Simulation summary

triclinic ZnPbSn2P3Sb (#1), +1% biaxial strain in the (100) plane, other dimensions held by hybrid DFT (HSE06) -> theoretical energy band gap 0.43 eV
hexagonal Nb5CN4 (#187) by MACE-MPA-0 (machine-learned potential) -> bulk modulus B 360 GPa
trigonal MgBeZn4Te6 (#156) by revM06 -> theoretical energy band gap 4.02 eV
In2AlAs3 (C2221) by DFT (r2SCAN) (remark: without LO-TO splitting) -> highest Γ-point phonon frequency 349 cm⁻¹
monoclinic ordered InTa0.5Nb0.5O4 (#3), -1.5% biaxial strain in the (010) plane by vdW-DF2 -> theoretical energy band gap 3.41 eV
epsilon-InSe by r2SCAN+D4 -> ΔE (vs. R3m phase) 0.26 meV/atom
1T-SnSe2 (P-3m1), +2.25% uniaxial strain along [1-100], other dimensions held by HSE06+D3(BJ) -> theoretical energy band gap 1.23 eV [experimental value: unstrained SnSe2 (P-3m1): band gap = 1.03 eV]
tetragonal MgAg2SiTe4 (#82) by PET-OMat-S (machine-learned potential) -> lowest zone-centre optic mode frequency (negative when imaginary) 28.67 cm⁻¹, lattice thermal conductivity at 300 K, averaged over x, y and z 0.781 W/mK, κ_lat ⊥ c at 300 K 0.791 W/mK, κ_L,c(300 K) 0.761 W/mK, orientation-averaged phonon thermal conductivity at 300 K for isotopically pure material 0.788 W/mK
tetragonal ordered In0.5Ga0.5Sb0.5As0.5 (#129) by r2SCAN+SOC -> cell volume per atom 23.9 Å³ per atom
monoclinic Ag2ZnSiS2Se2 (#5) by DFT (PBEsol) (remark: doubtful) -> mean high-frequency relative permittivity 7.869, zero-frequency electronic refractive index (directional average) 2.805
orthorhombic SrSnO3 (#63) by DFT (PBEsol) -> lowest zone-centre optic mode frequency (negative when imaginary) 88.56 cm⁻¹
rhombohedral ordered AlTe0.25Se0.25S0.5 (#160), at 1 GPa by rVV10 -> theoretical lowest direct bandgap 1.000 eV